Simulation summary

* Ti3TaC2N2 (space group R-3m), (11-20) surface, 7.6 Å film: SCAN+rVV10 N(E) within ~0.2 eV of EF 0.393 states/eV per atom
* hexagonal Rh₃Zn (space group P6₃/mmc), neutral Zn vacancy, 24-atom supercell, Rh-rich conditions: r2SCAN meta-GGA formation energy 2.00 eV